First-principles data

| compound | space group | case | functional | remark | result |
|---|---|---|---|---|---|
| Rh5 cluster adsorbed on the clean (1̄11) surface of monoclinic ZrO₂ | - | lowest-energy geometry found, no chemical reaction with the support | r²SCAN+rVV10 | this method missed its lab check | formation energy per atom relative to the bulk metal 1.91 eV; Eb/n relative to isolated gas-phase atoms (positive = bound) 3.88 eV; dissociation energy into adsorbed 3-atom and 2-atom clusters 2.16 eV |
| free-standing (110) film of 10 cation layers cut from zinc blende (F-43m) GaN | - | indexed with a = 4.5 Å, b = 4.5 Å, c = 4.5 Å, (2×2) slab, each surface with 3 adsorbed H₂O per 57 Å² | r²SCAN+rVV10 | not checked against measurements | percent change in the distance between cation planes 1 and 2 with respect to the bulk (counting inward from each surface and averaging the two) 4.8 %; percent change in the distance between cation planes 2 and 3 with respect to the bulk (counting inward from each surface and averaging the two) -2.3 %; percent change in the distance between cation planes 3 and 4 with respect to the bulk (counting inward from each surface and averaging the two) 0.9 %; percent change in the distance between cation planes 4 and 5 with respect to the bulk (counting inward from each surface and averaging the two) -0.7 %; percent change in the distance between cation planes 5 and 6 with respect to the bulk (counting inward from each surface and averaging the two) 0.4 % |
| amorphous Ga-Zn mixed oxide with a molar Ga-to-Zn ratio of 5:1 | - | Ga atom (neighbours O at 1.88, 1.92, 1.93, 1.94 and 1.97 Å; nearest metal Ga at 2.79 Å; 2.29 Å from the defect) at interstitial H (charge +1; as a hydroxyl; nearest metals Ga at 2.3 Å, Ga at 2.3 Å, Ga at 2.5 Å, Ga at 3.3 Å and Ga at 3.3 Å) | HSE06 on r²SCAN geometries | such values missed their lab check; a learned potential made the glass | NQCC C_Q for Ga-71 25.4 MHz; EFG asymmetry parameter η 0.49 |
| gaseous V(OH)(OEt)3 | - | name: triethoxo(hydroxo)vanadium | ωB97X-D3(BJ) | - | E_ZPE 6.163 eV |
| amorphous multicomponent oxide with In, Ga and Zn cations in a mole ratio of 10:1:1 | - | O atom (bonded to 2 In, 1 Ga and 1 Zn; 3.49 Å from the defect) at an O vacancy holding one H (charge +1; as H on metal; the missing O was bonded to 2 In and 1 Ga; nearest metals In at 1.8 Å, In at 2.2 Å, Ga at 2.8 Å, In at 3.2 Å and In at 3.6 Å) | r²SCAN | not checked against measurements; a learned potential made the glass; without the cell's charged background, about 0.2 eV higher per unit of positive charge; with the core hole its sign may differ | initial-state O 1s core-level binding energy shift relative to the O average in the defect-free film 0.70 eV; initial-state oxygen 1s core-electron binding energy minus that of the same atom without the defect 0.15 eV |
| unsupported 6-cation-layer (010) slab cleaved from ferroelectric o-HfO₂ (Pca21) | - | polar axis c, 2×1 cell, bare, doped with 2 Gd for Hf and 1 O vacancy per 53 Å² cell, dopants in the second cation layer at the face with the higher vacuum level before doping | r²SCAN+rVV10 | this method missed its lab check; includes the doped film's leaving its phase with the dopants in the middle | segregation energy E_seg relative to the centre of the film (negative if favourable) 0.116 eV per Gd |
| W | Pm3̄n | A15 structure, uniaxial tension along [111], all other stress components relaxed | r²SCAN | - | elastic strain energy per atom under a tensile strain of 1% 1.4 meV per atom; elastic strain energy per atom under a tensile strain of 2.5% 8.7 meV per atom; elastic strain energy per atom under a tensile strain of 5% 33.3 meV per atom; elastic strain energy per atom under a tensile strain of 7.5% 71.6 meV per atom; elastic strain energy per atom under a tensile strain of 10% 121.3 meV per atom; elastic strain energy per atom under a tensile strain of 12.5% 180.8 meV per atom |
| luzonite Ga₃AlAs₄ | P4̄3m | Be_Ga center, alloy with ordered site occupancies | HSE06 | not checked against measurements | maximum stable charge state, q_max 0.00 e; lowest charge state that is stable -1 e |
| complexation equilibrium [Cu(H₂O)₆]²⁺ + C₆H₁₂NO₄⁻ ⇌ [Cu(C₆H₁₂NO₄)(H₂O)₂]⁺ + 4 H₂O in water | - | ligand, in any protonation state: bicinate | ωB97M-V/SMD//B3LYP-D4 with no outer waters | this method missed its lab check; the method's mean absolute error on like measurements is 9.3 log units | log stability constant (log₁₀ K) at 25 °C 22.6; standard Gibbs free energy of reaction at 25 °C -128.9 kJ/mol |
| amorphous In-Zn mixed oxide with a molar In-to-Zn ratio of 1:3 | - | O atom (bonded to 4 Zn; 3.41 Å from the defect) at an O vacancy (charge 0; the missing O was bonded to 1 In and 3 Zn; nearest metals Zn at 1.6 Å, Zn at 1.8 Å, Zn at 1.8 Å, In at 2.6 Å and Zn at 3.1 Å) | r²SCAN | not checked against measurements; a learned potential made the glass; with the core hole its sign may differ | initial-state O 1s core-level binding energy shift relative to the O average in the defect-free film -0.53 eV; initial-state oxygen 1s core-electron binding energy minus that of the same atom without the defect -0.02 eV |
| SiH₂Cl₂ adsorbed on a bare RuO₂(110) slab | - | coverage 0.85 per nm², reacted: split into SiHCl (on O and Ru), H (on O) and Cl (on Ru), 1 Si-H and 1 Si-Cl bonds opened | vdW-DF2 | the same calculation in r2SCAN+rVV10 missed its lab check; other products may be lower | reactive adsorption energy relative to the gas-phase molecule (negative = exothermic) -3.16 eV |
| Co(CO)4 adsorbed on Si-terminated CoSi2(111) precovered with 5.4 I per nm² | - | 1.12 nm² cell | r²SCAN+rVV10//rev-vdW-DF2 | the same calculation in rev-vdW-DF2 missed its lab check on clean surfaces | binding energy to the surface (negative if bound) -1.51 eV; change in adsorption energy relative to the clean surface (positive = weaker binding) 0.57 eV |
| abstraction Ga(C₂H₅)₃(g) + NH₂(g) → Ga(C₂H₄)(C₂H₅)₂(g) + NH₃(g) | - | - | PW6B95-D3(BJ)//ωB97X-D3(BJ) | - | reaction enthalpy ΔHr (298 K) -82.3 kJ/mol |
| α-cristobalite SiO2(101) with 4.9 Cl per nm² | - | etch step (*O)3SiCl + HF(g) + H2O(g) → (*O)2SiClF + *OH + H2O(g) (HF breaking the Si-O back bond, with H2O as the proton's relay), 1.63 nm² cell | HSE06-D3(BJ)//r²SCAN+rVV10 with a ωB97M-V cluster correction | not checked against measurements; the product is barely a minimum | adsorbed product complex energy with respect to the isolated reactants 0.27 eV |
| a vacancy of O at the 180° domain wall on (010) in polar orthorhombic (Pca21) HfO2 | - | with the tetragonal pattern kept and the polar layers in register, at -1% biaxial strain across the polar axis, charge 0, defect at (0.25, 0.25, 0.25) of the non-polar parent's cell, 4-fold O site, one defect per 53 Å² of wall, wall moving with oxygen staying in its cation tetrahedron | HSE06 on r²SCAN+rVV10 geometries | not checked against measurements | domain-wall step barrier through the defect, easier direction 0.152 eV; barrier to the wall stepping through the defect in the less favorable direction 0.254 eV; overall activation energy for the domain wall to cross the defect, easier direction 0.269 eV; overall energy barrier for the domain wall to pass the defect, harder direction 0.270 eV; pristine-wall migration barrier for the same area of wall 0.193 eV |
| fluorite CaF₂ | - | O_F–Fᵢ complex, lowest-energy configuration for each charge state | r²SCAN | the spin is unsure; not checked against measurements | transition level ε(0/-) measured from the VBM 2.59 eV; pressure coefficient of the (0/-1) transition level relative to the valence band maximum 9 meV/GPa; pressure coefficient of the (0/-1) transition level relative to the conduction band, as depth below the CBM 58 meV/GPa |
| NiSi (nickel silicide) | Pnma | complex of off-centre C_Ni with one H interstitial, MnP prototype, 96-site cell, d = 3.95 Å, non-overlapping host neighbour shells, C neighbours: 4 Si + 1 Ni, H neighbours: 3 Ni + 1 Si | r²SCAN | not checked against measurements; may include binding to the vacancy beside C; the interaction reaches far, so further shells and periodic images may matter | Eb (positive if bound) 0.133 eV |
| charge-compensated La-doped tetragonal HfO₂ (P42/nmc) with La on 6.25% of cation sites and vacancies on 1.56% of O sites | - | film constrained in plane to the (111) net of the polar phase, biaxially strained by +2%, own lowest-energy orientation, alloy modeled by one Hf₃₀La₂O₆₃ SQS | HSE06 on r²SCAN+rVV10 geometries | not checked against measurements; the tetragonal cell is distorted, and is tetragonal only on average | highest occupied energy level vs. that of the ferroelectric Pca2_1 film, aligned on the anions 0.09 eV; conduction-band-minimum shift from the polar Pca21 film's value, anion-aligned 0.82 eV |
| hydroxylated MgO(111), with 13.1 bridging OH per nm² | - | F atom (in CF; bonded to C) of reacted CF2 (split into CHFO (with OH from the slab, with no bond to the surface) and F (on Mg)), coverage 1.09 per nm² | r²SCAN ΔSCF on r²SCAN+rVV10 geometries | not checked against measurements; other products may be lower | F 1s CLS in the initial-state approximation, relative to F bonded to C in isolated CF₂ molecules -3.07 eV |
| S segregated to the coincidence interface between Ru(0001) and O-terminated alpha-quartz SiO₂(0001) | - | 0.82 nm² of interface per solute atom, surface cell ratio 13:4, relative rotation 13.9°, residual SiO₂ strain -0.9% / -0.9% | r²SCAN | this method missed its lab check; an idealized interface, with no sites tried inside the SiO2; the fracture surfaces are metastable; the bare oxygen-rich face may have a lower form | Rice-Wang strengthening energy per solute atom (positive = strengthening, negative = embrittling), solute remaining on the Ru surface -2.16 eV; W_sep(segregated) − W_sep(clean), solute on the Ru free surface -0.42 J/m^2 |
| N on Si's site with added H near the interface of nitrided SiO2 on 4H-SiC(11-20) | - | 2.3 Å into the 4H-SiC from interface 1 | HSE06 | one site in one model; shallow levels aren't counted; the passivant doesn't stay bonded at the defect; includes a wider rearrangement of the stack; its depth differs with its charge | q(EF = E_VBM), 4H-SiC 2 e; stable charge state for EF at the 4H-SiC conduction band minimum 0.00 e |
| diamond-cubic Ge | Fd3̄m | Rh_Ge center, lowest-energy configuration for each charge state | r²SCAN | - | charge-state +1 relaxation volume, Fermi level pinned to the valence band edge -3.3 Å^3; ΔV_rel (q = +1, EF = EC) 4.2 Å^3; dE_f/dε_∥ ((001) biaxial strain, tension positive, charge state +1, EF = E_VBM) 19 meV/%; formation energy change per unit tensile strain under [110] uniaxial stress, q = +1, EF at the valence band maximum 9 meV/% |
| TiCl₃/Al-terminated Al₃Ti(110) with an C precoverage of 10.7 nm⁻² | - | cell cross-section 1.4 nm^2 | optB88-vdW//rev-vdW-DF2 | the same calculation in rev-vdW-DF2 missed its lab check on clean surfaces; the surface itself rearranges; a ligand has nearly left the adsorbed molecule; the layer has a lower arrangement that the search missed; may include a further rebuilding of the surface | binding energy to the surface (negative if bound) -4.43 eV |
| TiSi₂(C54)(001), rearranged from the bare surface, at 15.3 adsorbed S per nm² | - | reaction H2S(g) → S(surface) + H2(g), 1.57 nm^2 surface supercell | rev-vdW-DF2//r²SCAN+rVV10 | not checked against measurements; a rebuilt layer, which a real surface needn't reach | mean energy of reaction for building up this coverage from zero -1.27 eV |
| dimerized Si₀.₅Ge₀.₅(100) (2×1) with one Cl adsorbed on every dimer atom | - | one impact of a neutral 5 eV H atom, normal incidence aimed 0.53 Å from Cl and 1.22 Å from Ge, the first 2.0 Å above the top and the second at the top, slab at 0 K, at F_max on the projectile | r²SCAN molecular dynamics | one trajectory, not a mean | projectile force F_proj 24.2 eV/Å; d(projectile–nearest Cl) 0.98 Å; depth of the impinging particle referenced to the topmost atom of the host (positive downwards) -2.82 Å; Ek(projectile) 1.63 eV |
| alpha-Al₂O₃ | - | Ga_Al–La_Al complex, charge +2, spin 1, about C1 symmetry, nucleus: O with 2 Al at 1.89 to 1.94 Å, 1 Ga at 1.94 Å, 1 O at 2.17 Å and 1 La at 2.23 Å, 2.17 Å from the atom with the most spin | r²SCAN on HSE06 geometries | in a test radical the isotropic part was over 25% off the all-electron value | ¹⁷O Fermi contact term -33.8 MHz; ¹⁷O anisotropic HFCC A_aniso (A∥ = A_iso + 2A_aniso) -23.6 MHz |
| rutile SnO₂ | - | Y_Sn center, net charge 0, electron spin 1/2, roughly Cs local symmetry | HSE06 | - | total net spin on oxygen atoms 1.02 electrons; total net spin on tin atoms -0.02 electrons; total net spin on yttrium atoms -0.01 electrons |
| ZrSiO₄ | I4₁/amd | migration of the Br interstitial, path: the lowest for long-range travel along one line, charge +1 | r²SCAN | a rival form or path lies close; not checked against measurements | lowest principal value of the elastic dipole difference, saddle point minus orientation-averaged ground state (positive = expansive) -6.8 eV; intermediate principal value of the saddle-point elastic dipole tensor relative to the orientation-averaged ground state (positive = expansive) 0.3 eV; ΔP_max, largest principal elastic dipole of the transition state after subtracting the orientation-averaged ground-state dipole (positive for dilatation of the crystal) 19.7 eV |
| subsurface interstitial F under the stepped Mo(321) surface | - | the most weakly bound atom of an adsorbed layer of 10.8 F atoms/nm² (6 per cell), with the others left on the surface, most stable site up to 2.15 Å deep | rev-vdW-DF2 | this method missed its lab check on pure metals | energy relative to the adsorbed state F* 4.73 eV |
| AlF₃ (aluminum fluoride) | - | Al recoil, α-AlF₃ structure, struck atom bonded to 6 F, 176-atom cell, T = 0 K, recoil along [-0.73 1 -0.27 0.68] (four-index hexagonal axes), 43° off the nearest bond vector, passing 0.8 Å from the F atom 3.6 Å ahead | r²SCAN molecular dynamics | not checked against measurements | minimum recoil energy to leave any persistent lattice defect 28.4 eV; displacement threshold Td for generating any Frenkel pair 28.4 eV |
| gaseous InH(OH)2 | - | name: hydridodihydroxoindium | binary-encounter-Bethe (BEB) theory on G0W0 levels//ωB97X-D3(BJ) | not checked against measurements | peak position of the electron-impact ionization cross section 91 eV |
| Al diffusion along the coincidence interface of Mo(110) with Ta-terminated WC-type TaN(0001) | - | matched at 15:14 surface cells, rotated by 0.4°, TaN strained by 1.4% and -0.7% | GGA-PBEsol | the same calculation in r2SCAN missed its lab check; an idealized interface | ΔE_seg (reference: most stable solute site in bulk Mo, negative = segregation favored) -0.14 eV |